DFT results

1. Mn3Co (space group I4/mmm): PBEsol (remark: doubtful) cell length a 3.472 angstrom, unit-cell edge length c 13.87 angstrom, D_calc 8.891 g cm⁻³, mean distance to the closest neighbouring atom 2.447 angstrom, shortest interatomic contact 2.446 angstrom
2. RuMnCaGe₂ (space group I4̄m2, No. 119), cadmium incorporated on the calcium sublattice, 1 in 5: PBEsol D(E) averaged from about 0.4 eV below to about 0.4 eV above E_F 0.517 states/eV per atom, spin polarization near the Fermi level -11.97 %, total spin magnetic moment of the cell 12.82 μ_B, largest single-site spin moment (m_max) 2.701 μ_B
3. LaCoC (space group P21/c), (010) surface, 6.2 Å film: HSE12s+SOC conduction band minimum below the vacuum level 2.32 eV
4. InBi₂O₄F (space group C2/m, No. 12), (0 1 0) slab, 6.8 Å film: r2SCAN calculated direct gap E_g,dir 2.596 eV
5. VMgO₃ (space group Cmcm, No. 63), ruthenium incorporated on the vanadium sublattice, 1 in 6: vdW-DF total spin magnetic moment of the cell 7 μ_B, largest single-site spin moment (m_max) 1.334 μ_B
6. Au₂Ti₂C (space group R3̄m, No. 166), (101̄1) slab, 10.5 Å film: r2SCAN surface energy per unit area 1.63 J/m^2
7. Y4RuIr (space group C2/c): r2SCAN cell length a 8.973 angstrom, lattice constant b 12.96 angstrom, unit-cell edge length c 6.347 angstrom
8. Pb₂Cu (space group Fm3̄m, No. 225): r2SCAN+SOC (remark: doubtful) D(E) averaged from about 0.4 eV below to about 0.4 eV above E_F 0.523 states/eV per atom
9. FeLi₂Br₄ (space group Cmmm, No. 65): HSE06 (remark: doubtful: two programs disagree under PBEsol) calculated widest DOS gap near the Fermi level E_F 3.352 eV
10. SbAsTe₃ (space group C2/m, No. 12), free-standing 2D crystal, 1 layer: HSE03 calculated band gap 0.64 eV
11. NpS (space group Pm3̄m, No. 221): N12 D(E) averaged from about 0.4 eV below to about 0.4 eV above E_F 2.409 states/eV per atom, spin polarization near the Fermi level 85.74 %, largest single-site spin moment (m_max) 4.299 μ_B; vs experiment: NpS (NaCl type, Fm-3m): ordered moment = 0.9 μB (for Np)
12. Ni₂Co₇Fe (space group P1̄, No. 2), gold incorporated on the cobalt sublattice (next to 9 Co, 1 Fe and 2 Ni), 1 in 21: r2SCAN cell length a 4.308 angstrom, lattice constant b 4.348 angstrom, unit-cell edge length c 6.581 angstrom, ⟨d_NN⟩ (dopant site, 12-fold coordination) 2.577 angstrom, change in average atomic volume 2.309 %
13. Al₃CoTa₂ (space group R3̄m, No. 166), neutral vacancy on the tantalum sublattice, 24-atom cell: PBEsol D(E) averaged from about 0.4 eV below to about 0.4 eV above E_F 0.760 states/eV per atom
14. KLi6IrO6 (space group R-3m): PBEsol D(E) averaged from about 0.4 eV below to about 0.4 eV above E_F 0.308 states/eV per atom, spin polarization near the Fermi level -73.07 %, largest single-site spin moment (m_max) 0.971 μ_B
15. Pd₂Pt₂Sr₂P₃ (space group I4̄m2, No. 119), (1 0 0) slab, 8.3 Å film: SOGGA (remark: doubtful: it includes the strain energy of another functional's geometry) surface energy per unit area 1.34 J/m^2
16. Co₄ZrGe₆ (space group I4̄2m, No. 121), (0 0 1) slab, 12.8 Å film: PBEsol D(E) averaged from about 0.2 eV below to about 0.2 eV above E_F 0.452 states/eV per atom